r2SCAN+rVV10 run on Hf0.79Zr0.21O2 glass (remark: a learned potential made the glass) finished: density = 8.563 g/cm³, Young's modulus = 149 GPa, mean coordination of the cations = 6.47, mean bond length = 2.116 Å, formation energy = -3.71 eV/atom
r²SCAN run on Hf0.79Si0.13Al0.08O1.96 glass (remark: a learned potential made the glass) finished: static dielectric constant = 15.6
r²SCAN run on Ge17Sb25Se21Te37 glass (remark: a learned potential made the glass) finished: static dielectric constant = 33.3
r2SCAN+rVV10 run on amorphous Si82H18 at 2.229 g/cm³ (remark: a learned potential made the glass) finished: Young's modulus = 102 GPa, mean bond length = 2.341 Å, formation energy = 0.236 eV/atom, pressure = 2.3 GPa